First-principles data

CaMg2I6, neutral missing Mg atom (V(Mg)) in a sheet, periodic cell with 27 atoms; DFT (PBEsol); vertical distance between the top and bottom atoms 4.332 Å; mean outward displacement of first-shell atoms from the defect site -0.099 Å; greatest distance moved by any host atom 2.026 Å
CaH2O2 in P-3m1, no. 164, 2D sheet, 4 monolayers; PBE+D3(BJ); vertical distance between the top and bottom atoms 18.52 Å; mean interlayer distance 4.763 Å
HfSe2, P substituting for Se in a sheet, under -0.8% of biaxial strain in its plane, 7.14% P; DFT (PBEsol); vertical distance between the top and bottom atoms 3.201 Å; mean distance between the dopant and its 3 nearest neighbours 2.517 Å; relative change in area per atom 0.000 %
sodium hydroxide, substitutional P on the O site (P(O)) in a sheet, doped with 25% phosphorus; r2SCAN meta-GGA; vertical distance between the top and bottom atoms 4.842 Å; avg. dopant–NN distance 1.413 Å; relative change in area per atom 8.346 %
bismuth telluride, substitutional Si on the Bi site (Si(Bi)) in a sheet, doped with 12.5% silicon; DFT (PBEsol); vertical distance between the top and bottom atoms 7.579 Å; mean distance between the dopant and its 6 nearest neighbours 2.851 Å; relative change in area per atom -2.262 %
tantalum diselenide, substitutional Cl on the Se site (Cl(Se)) in a sheet, doped with 4.17% chlorine; DFT (PBEsol); vertical distance between the top and bottom atoms 3.390 Å; mean distance between the dopant and its 3 nearest neighbours 2.557 Å; relative change in area per atom -0.406 %
antimony selenide, substitutional I on the Se site (I(Se)) (site 1 of 3) in a sheet, doped with 8.33% iodine; DFT-LDA; vertical distance between the top and bottom atoms 5.748 Å; mean distance between the dopant and its 5 nearest neighbours 3.261 Å; relative change in area per atom 7.783 %
Al2SeS, neutral missing Se atom (V(Se)) in a sheet, periodic cell with 36 atoms; DFT (PBEsol); vertical distance between the top and bottom atoms 5.121 Å; mean outward displacement of first-shell atoms from the defect site -0.281 Å; greatest distance moved by any host atom 0.347 Å
Mo3S4Te2, neutral missing S atom (V(S)) (site 3 of 4) in a sheet, periodic cell with 27 atoms; DFT (PBEsol); vertical distance between the top and bottom atoms 3.548 Å; mean outward displacement of first-shell atoms from the defect site -0.005 Å; greatest distance moved by any host atom 0.067 Å
indium monosulfide, substitutional Sb on the S site (Sb(S)) in a sheet, doped with 12.5% antimony; DFT (PBE); vertical distance between the top and bottom atoms 5.602 Å; mean distance between the dopant and its 3 nearest neighbours 2.795 Å; relative change in area per atom 4.301 %
MoSSe, substitutional Cl on the Se site (Cl(Se)) in a sheet, doped with 12.5% chlorine; r2SCAN meta-GGA; vertical distance between the top and bottom atoms 3.366 Å; mean distance between the dopant and its 3 nearest neighbours 2.583 Å; relative change in area per atom 0.236 %
molybdenum ditelluride, substitutional As on the Te site (As(Te)) in a sheet, doped with 4.17% arsenic; r2SCAN meta-GGA; vertical distance between the top and bottom atoms 3.716 Å; mean distance between the dopant and its 3 nearest neighbours 2.564 Å; relative change in area per atom -0.787 %
Ti3SnSe8, neutral missing Se atom (V(Se)) (next to 3 Ti) in a sheet, periodic cell with 36 atoms; DFT (PBEsol); vertical distance between the top and bottom atoms 3.258 Å; mean outward displacement of first-shell atoms from the defect site 0.473 Å; greatest distance moved by any host atom 0.474 Å
Bi3SbSe3Te3, neutral missing Se atom (V(Se)) (next to 3 Bi) in a sheet, periodic cell with 20 atoms; DFT (PBE); vertical distance between the top and bottom atoms 7.575 Å; mean outward displacement of first-shell atoms from the defect site -0.073 Å; greatest distance moved by any host atom 0.425 Å
GST124, neutral missing Sb atom (V(Sb)) (site 1 of 2) in a sheet, periodic cell with 28 atoms; DFT (PBE); vertical distance between the top and bottom atoms 11.02 Å; mean outward displacement of first-shell atoms from the defect site -0.060 Å; greatest distance moved by any host atom 0.514 Å
MgAl2H8 in P-3m1, sheet, 2 layers; PBE+D3(BJ); vertical distance between the top and bottom atoms 12.61 Å
W4SeS7, neutral missing S atom (V(S)) (site 1 of 3) in a sheet, periodic cell with 36 atoms; DFT (PBEsol); vertical distance between the top and bottom atoms 3.395 Å; mean outward displacement of first-shell atoms from the defect site -0.025 Å; greatest distance moved by any host atom 0.094 Å
WSeTe, neutral missing Se atom (V(Se)) in a sheet, periodic cell with 36 atoms; DFT (PBEsol); vertical distance between the top and bottom atoms 3.965 Å; mean outward displacement of first-shell atoms from the defect site -0.092 Å; greatest distance moved by any host atom 0.180 Å
MoW2S6, neutral S on the Mo site (S(Mo)) in a sheet, periodic cell with 36 atoms; r2SCAN meta-GGA; vertical distance between the top and bottom atoms 3.137 Å; mean outward displacement of first-shell atoms from the defect site 0.063 Å; greatest distance moved by any host atom 0.102 Å
SiMoN2H4 in Amm2, no. 38, 2D sheet, layer number N = 1; rev-vdW-DF2; vertical distance between the top and bottom atoms 3.205 Å; cell parameter a 3.168 Å; cell length b 6.053 Å
gallium telluride, substitutional Si on the Ga site (Si(Ga)) (site 2 of 3) in a sheet, doped with 5.56% silicon; DFT (PBEsol); vertical distance between the top and bottom atoms 5.553 Å; mean distance between the dopant and its 4 nearest neighbours 2.571 Å; relative change in area per atom 0.659 %
gold, film, in (111) orientation,, about 12 Å thick, with nickel in place of the outermost gold; DFT (PBEsol) (remark: doubtful); vertical distance between the top and bottom atoms 8.726 Å
lithium hydroxide, neutral missing O atom (V(O)) in a sheet, periodic cell with 24 atoms; DFT (PBE); vertical distance between the top and bottom atoms 3.629 Å; mean outward displacement of first-shell atoms from the defect site -1.063 Å; greatest distance moved by any host atom 1.063 Å
Bi3SbSeTe5, neutral Se on the Bi site (Se(Bi)) (site 1 of 3) in a sheet, periodic cell with 20 atoms; r2SCAN meta-GGA; vertical distance between the top and bottom atoms 7.749 Å; mean outward displacement of first-shell atoms from the defect site 0.036 Å; greatest distance moved by any host atom 0.719 Å
Ta2PdSe6, substitutional Cl on the Se site (Cl(Se)) (site 3 of 3) in a sheet, doped with 5.56% chlorine; DFT (PBEsol); vertical distance between the top and bottom atoms 3.930 Å; mean distance between the dopant and its 3 nearest neighbours 2.636 Å; relative change in area per atom -0.345 %
copper(II) bromide, neutral missing Cu atom (V(Cu)) in a sheet, periodic cell with 36 atoms; DFT (PBE); vertical distance between the top and bottom atoms 3.383 Å; mean outward displacement of first-shell atoms from the defect site 0.130 Å; greatest distance moved by any host atom 0.566 Å
HfZrTiSe6, neutral missing Zr atom (V(Zr)) in a sheet, periodic cell with 36 atoms; DFT (PBE); vertical distance between the top and bottom atoms 3.169 Å; mean outward displacement of first-shell atoms from the defect site -0.061 Å; greatest distance moved by any host atom 0.123 Å
ScNbN2Br2, substitutional C on the N site (C(N)) (site 2 of 2) in a sheet, doped with 12.5% carbon; DFT (PBEsol); vertical distance between the top and bottom atoms 5.747 Å; mean distance between the dopant and its 4 nearest neighbours 2.145 Å; relative change in area per atom 0.430 %
InGaTe2, substitutional Ge on the Ga site (Ge(Ga)) in a sheet, doped with 11.1% germanium; r2SCAN meta-GGA; vertical distance between the top and bottom atoms 5.298 Å; mean distance between the dopant and its 4 nearest neighbours 2.764 Å; relative change in area per atom 0.879 %
BiSbTe3, neutral missing Sb atom (V(Sb)) in a sheet, periodic cell with 20 atoms; DFT-LDA; vertical distance between the top and bottom atoms 7.402 Å; mean outward displacement of first-shell atoms from the defect site -0.472 Å; greatest distance moved by any host atom 2.444 Å
NbWS2Te2, substitutional Ta on the Nb site (Ta(Nb)) in a sheet, doped with 25% tantalum; r2SCAN meta-GGA; vertical distance between the top and bottom atoms 3.379 Å; mean distance between the dopant and its 6 nearest neighbours 2.619 Å; relative change in area per atom -0.175 %
B2S2Te, neutral missing S atom (V(S)) in a sheet, periodic cell with 35 atoms; DFT (PBE); vertical distance between the top and bottom atoms 6.444 Å; mean outward displacement of first-shell atoms from the defect site 0.133 Å; greatest distance moved by any host atom 0.178 Å